Simulation summary

Si-for-Ti substitution at the (011) twin boundary of C54-TiSi$_2$, solute loading 0.88 atoms nm⁻², a the shortest axis, c the longest | LAK + Landauer transport (remark: the same calculation in r2SCAN missed its lab check on pure metals' clean boundaries; may not be converged) | solute-induced increase in specific grain boundary resistance 0.182 fΩ m² | Sharvin-corrected specific resistance 0.996 fΩ m² | 1 − T̄ (T̄ = mean electron transmission probability) 38.0 % | area-normalized Landauer conductance 0.3816 ×10¹⁵ S/m²
silicon, substitutional Te dopant (Te$_{Si}$), N↑ − N↓ equivalent to 1 μB at q = +1 and 0 μB at q = 0 | HISS (remark: this method missed its lab check) | ε(0/+) − E$_v$ 1.30 eV | E$_c$ − ε(0/+) 0.12 eV; vs expt.: Si (Fd-3m): defect level below the conduction band = 198.8 meV (for Te, neutral substitutional donor, ground state 1s(A1))
α-quartz silica (#154), Fe-for-Si substitution (Fe$_{Si}$), defect charge -1, electron spin 5/2, point symmetry ~C2 | r²SCAN on HSE06 geometries | N↑ − N↓ summed over all Fe atoms 4.15 electrons | N↑ − N↓ summed over all O atoms 0.78 electrons | N↑ − N↓ summed over all Si atoms 0.07 electrons
MoF$_6$ adsorbate on the (110) face of chlorinated rutile TiO$_2$, 2.6 terminal Cl/nm² and 2.6 bridging Cl/nm², undissociated, 0.87 molecules/nm² | RPBE-D3//r²SCAN+rVV10 (remark: not checked against measurements; depends on the slab's thickness) | adsorbate binding energy E$_b$ (more negative = stronger binding) -0.57 eV
lanthanum and fluorine co-doped monoclinic ZrO$_2$ (P21/c) with cation-site and anion-site dopant fractions of 12.5% and 6.25% respectively, σ = 0, single SQS configuration, Zr$_{28}$La$_4$O$_{60}$F$_4$ | HSE06 on r²SCAN+rVV10 geometries (remark: not checked against measurements) | ΔE relative to the polar Pca2_1 phase -42.9 meV per formula unit
(0001)-oriented α-Al$_2$O$_3$ with a hydroxylated surface (15.3 bridging OH sites/nm²), gain peak (mostly the antisymmetric C-H stretch of CH3 bonded to N) in the infrared difference spectrum (after less before, reacting groups only, field normal to the surface, 20 cm-1 line width) of the step O-H* + SiMe2(NMe2)2 → O-SiMe2(NMe2)* + HNMe2, 1.4 nm² supercell | r²SCAN+rVV10 (remark: not checked against measurements; the product may have lower forms) | gain in integrated IR intensity per cell, taken as that of one line of matching height 16 km/mol
niobium arsenide (#109), free-standing 1.18 nm thick (001) film, non-symmetric slab, 8 layers of atoms with niobium topmost, at 300 K, current parallel to the less resistive <100> axis in the film plane | PBEsol on rescaled r²SCAN geometries (remark: not checked against measurements) | width-normalised ballistic conductance for a chemical potential shift of -0.2 eV 7.70 G₀/nm | width-normalised ballistic conductance for a chemical potential shift of -0.1 eV 6.91 G₀/nm | width-normalised ballistic conductance for a chemical potential shift of +0.1 eV 5.32 G₀/nm | width-normalised ballistic conductance for a chemical potential shift of +0.2 eV 4.68 G₀/nm
gas-phase reaction Al(CH3)3 + cyclo[OSiH2OSiH2OSiH2OSiH2] → Al(OSiH2OSiH2OSiH2OSiH2CH3)(CH3)2, second reactant: a molecular model of a siloxane ring of four Si; surface modeled: silica | ωB97X-D3(BJ) (remark: the new group bends back onto the metal, which a surface may not allow) | q(Al) (Hirshfeld, product) 0.50 e | product Hirshfeld net charge on the reaction-site Si 0.44 e
hydroxylated monoclinic ZrO2(-111), with 4.5 bridging OH per nm², bis(ethylcyclopentadienyl)ruthenium adsorbed on a full inhibitor layer of ethanol (bound by EtOH + OH* → C2H5O* + H2O; 4.5 per nm²), less one molecule per cell,, 1.33 nm² cell | transition-state theory on r²SCAN+rVV10 (remark: not checked against measurements; with estimated vibrations) | E$_a$(molecular desorption, 250 °C) in the Arrhenius rate law 0.79 eV | lg(A/s⁻¹) for desorption of the undissociated molecule, T = 250 °C 18.2 | decadic logarithm of the molecular desorption rate constant in s⁻¹ at 150 °C 8.8 | decadic logarithm of the molecular desorption rate constant in s⁻¹ at 250 °C 10.6 | decadic logarithm of the molecular desorption rate constant in s⁻¹ at 350 °C 11.8
(001)-oriented polar orthorhombic Hf$_{0.5}$Zr$_{0.5}$O$_2$ (space group Pca2_1) between short-circuited titanium-terminated TiN(111) electrodes, 8 cation planes thick, ordered alloy, rock-salt TiN strained to fit the film, abrupt single-domain model, polarization counted from cubic fluorite, with 1 O removed for each outermost cation at its top interface, at the bottom electrode | spin-polarized r²SCAN+rVV10 on geometries relaxed without spin (remark: the same calculation in r2SCAN+rVV10 missed its lab check; a band edge is near the Fermi level in r2SCAN+rVV10, so carriers may spill into the film; includes any change in the interface's bonding) | Φ$_n$(P away from electrode) − Φ$_n$(P toward electrode) 0.27 eV
gaseous chlorodimethylgallium (GaMe2Cl), Ga atom (bonded to 2 C and Cl), isolated-molecule calculation | RPBE ΔSCF on r²SCAN+rVV10 geometries (remark: its lab check passed, but lacked some of these elements; its calibration, in a metal, may not carry over) | Ga 2p3/2 ionization potential (IP, relative to vacuum, aligned to one experimental line) 1124.02 eV
wet-etch step in which HCl in water breaks the Al-O bond of the Al$_2$O$_3$ cluster model Al(OH)F(H$_2$O)-OAl(OH)$_2$(H$_2$O), route starting with metal binding of the new group, in 1 M pre-associated etchant with 3 extra explicit solvent waters | ωB97M-V/SMD//B3LYP-D4 (remark: this method missed its lab check; the metal has fewer neighbors than in many solids, so may react far more easily than its film; the metal may hold too few waters; ωB97M-V's barriers on metals are below measured ones; forms with a further bridge, which can be much lower, were left out) | maximum Gibbs energy rise from the reactants or any minimum to a later transition state at 25 °C 74.1 kJ/mol | log10 of the Eyring rate constant per bond (s⁻¹) at 25 °C and 1 M preassociated etchant -0.2
H/In$_2$O$_3$(111) (bixbyite, 10.1 atoms nm⁻² adsorbed on the clean surface), surface unit cell of 1.78 nm² | r²SCAN+rVV10 (remark: a rebuilt layer, which a real surface needn't reach; electrons probably enter the slab's conduction band, so it's sensitive to the cell and method) | initial mean Bader charge of surface O later bonded to 1 added H -1.26 e | mean Bader charge of surface O bonded to 1 added H, after modification -1.26 e | mean d(O–In) of intact back bonds, pre-modification, surface O receiving 1 added H 2.180 Å | d$_{bb}$(O–In), mean over intact back bonds, after modification, surface O bonded to 1 added H 2.248 Å
amorphous phase of In-Ga-Zn-O with 3:1:2 cation stoichiometry, O atom (neighbours In at 2.09 Å (which has 5 O), In at 2.16 Å (6 O), In at 2.19 Å (6 O); 3.59 Å from the defect) at an O vacancy (charge +2; the missing O was bonded to 2 In and 1 Ga; nearest metals Ga at 2.4 Å, In at 2.6 Å, Ga at 3.2 Å, In at 3.3 Å and Zn at 3.4 Å), broadened by 1 eV, energy scale aligned to the experimental peak of ZnO | r²SCAN with half a core hole (remark: such values missed their lab check; a learned potential made the glass) | O K-edge absorption threshold (taken at a cross-section of 0.25 Mb) 530.83 eV | normalized first moment of the O K-edge XAS spectrum over 528–548 eV 537.87 eV | O K-edge NEXAFS peak position (1st of 2) 533.6 eV | O K-edge absorption peak energy (2nd of 2 peaks) 538.7 eV
LiNbO3-type lithium tantalate, interstitial Mg atom (Mg$_{i}$) | DFT-r2SCAN | nearest-neighbour Mg–O distance, charge state +1 2.02 Å
an interstitial O2 molecule in amorphous In-Zn oxide (In:Zn = 1:5), mean over sites beside voids, Fermi level at the conduction band minimum, against O2 gas | DFT-HSE06 (remark: a learned potential made the glass; not checked against measurements, and a related check on crystals missed; without dispersion; the sites that gave a value needn't be typical) | E^f (q = 0) 1.57 eV